At the LDA level, GaO8ScTa2 (Cm, No. 8) (remark: doubtful: it includes the strain energy of another functional's geometry) shows an E_f of -2.98 eV atom⁻¹.